LDA gives a neutral Br-on-Cl antisite in Cs3ClBr2 (P-3m1) (24-atom cell, from the pure elements) (remark: doubtful: it includes the strain energy of another functional's geometry) an E_f of 0.04 eV.